DFT results

Task: estimate the LDA result for a (111)-stacked superlattice of MgO and CaO, both in the sodium chloride structure (stress-free R-3m phase, 2/2 cation-plane repeat, pseudocubic a ≤ b ≤ c, monodomain, clamped (constant strain) at 0 K) (remark: not checked against measurements; r2SCAN+rVV10 misses the rise in permittivity seen in real (Be,Mg)O films).
Answer: mean static relative permittivity 13.1, static k value (out of plane) 13.0, static dielectric constant ε0 in the a direction 13.1, static κ along the b axis 13.1 and c-axis static κ 13.1

Q: What does HSE06 give for O-deficient, Ho-doped monoclinic ZrO2 (P21/c), 6.25% of cation sites holding Ho and 1.56% of O sites empty for charge neutrality (unstressed, disorder represented by a single Zr30Ho2O63 quasirandom cell)?
A: The mean static relative permittivity at constant strain is 19.0, the smallest eigenvalue of the static εr tensor at zero strain change is 16.4, the middle eigenvalue of the static dielectric tensor at fixed strain is 19.5 and the highest principal component of the static clamped-strain permittivity is 21.1.

Task: estimate the LDA result for Mg-Nb co-doped m-Hf0.5Zr0.5O2 (P21/c), 6.25 cat% Mg and 12.5 cat% Nb (unstressed, disorder represented by a single Hf13Zr13Nb4Mg2O64 quasirandom cell).
Answer: mean static relative permittivity at constant strain 19.6, smallest eigenvalue of the static εr tensor at zero strain change 16.0, middle eigenvalue of the static dielectric tensor at fixed strain 20.4 and highest principal component of the static clamped-strain permittivity 22.5

Q: What does LDA give for polar orthorhombic HfO2 (space group Pca2_1) with 3.12% of the cations replaced by Y and 3.12% by P (unstressed, disorder represented by a single Hf30YPO64 quasirandom cell)?
A: The mean static relative permittivity at constant strain is 21.4, the long-axis (a) static dielectric constant, strain-clamped is 19.0, the ε22^S (static) is 23.1 and the static dielectric constant along the polar c axis at fixed strain is 22.2.

Task: estimate the r2SCAN+rVV10 with PBEsol's Born charges and ε∞ result for a (001) superlattice composed of the perovskites SrTiO3 and SrHfO3 (1/3 superlattice, fully relaxed, space group Pc, pseudocubic axes with a ≤ b, single domain, 0 K, clamped strain) (remark: not checked against measurements; the cell is polar, so this may be a frozen ferroelectric's response; omits the quantum motion that keeps real SrTiO3 non-polar).
Answer: mean static relative permittivity 31.0, static k value (out of plane) 34.0, static dielectric constant ε0 in the a direction 29.6, static κ along the b axis 29.6 and c-axis static κ 34.0

Q: What does r2SCAN+rVV10 give for P42/nmc tetragonal HfO2 containing 6.25% aluminum and 3.12% molybdenum on the metal sites (unstressed, disorder represented by a single Hf29Al2MoO64 quasirandom cell) (remark: this method missed its lab check; the tetragonal cell is distorted, and is tetragonal only on average; functionals disagree widely)?
A: The mean static relative permittivity at constant strain is 31.4, the smallest eigenvalue of the static εr tensor at zero strain change is 16.9, the middle eigenvalue of the static dielectric tensor at fixed strain is 30.4 and the highest principal component of the static clamped-strain permittivity is 46.9.

Q: What does r2SCAN give for polar orthorhombic ZrO2 (space group Pca2_1) with 6.25% of the cations replaced by Sc and 3.12% by W (unstressed, disorder represented by a single Zr29Sc2WO64 quasirandom cell)?
A: The mean static relative permittivity at constant strain is 26.7, the long-axis (a) static dielectric constant, strain-clamped is 22.0, the ε22^S (static) is 29.0 and the static dielectric constant along the polar c axis at fixed strain is 29.2.

Task: estimate the PBEsol result for perovskite PbTiO3 ((110) film at -2% biaxial strain, space group Pm, pseudocubic axes a ≤ b, single domain at 0 K and fixed strain) (remark: the same calculation in r2SCAN+rVV10 missed its lab check; the cell is polar, so this may be a frozen ferroelectric's response).
Answer: mean static relative permittivity 161, out-of-plane static dielectric constant 69.4, static dielectric constant ε0 in the a direction 152, static κ along the b axis 40.8 and c-axis static κ 290